Computed values

## SbGaSeTe2 (space group R3m)
r2SCAN+D3(BJ) results
mean atomic volume: 28.1 A^3/atom

## cubic CsGaCl3 (space group Pm-3m, #221), initialized in Pm-3m symmetry
DFT-LDA results
formation energy from the elements: -1.59 eV per atom

## tetragonal Pb2SnO4 (space group I4/mmm, #139), pressure: 3 GPa
HSE results
calculated smallest valence-to-conduction band gap at the same k-point: 3.108 eV
median photon energy of the optical transitions: 7.115 eV

## orthorhombic Sc3InAl2N6 (space group Amm2, #38), uniaxial strain ε = -1.2% along [010]
r²SCAN results
E(ε) − E(0): 1.518 meV/atom
applied uniaxial stress (σ > 0 for tension): -3.659 GPa

## rhombohedral ScIn3S6 (space group R3, #146)
HSE results
mean atomic volume: 21.9 A^3/atom

## trigonal CoCu3C6N6 (space group P-31m, #162), cell parameters taken from CoAg3C6N6
HSE results
calculated smallest valence-to-conduction band gap at the same k-point: 3.994 eV

## Ni2In-type SrF2
HSE results
cell parameter a: 4.129 Å
lattice parameter c: 5.844 Å
density ρ: 4.834 g/cm^3
mean distance to the closest neighbouring atom: 2.521 Å
distance from strontium to the closest atom in its first coordination shell: 2.384 Å
distance from Sr to its farthest first-shell neighbor: 2.384 Å
measured: SrF2 (fluorite, Fm-3m): density 4.24 g/cm³

## monoclinic LiH3O2 (space group C2/m, #12), +1.5% biaxial strain parallel to (001), zero out-of-plane strain
rev-vdW-DF2 results
electron band mass: 0.56 m_e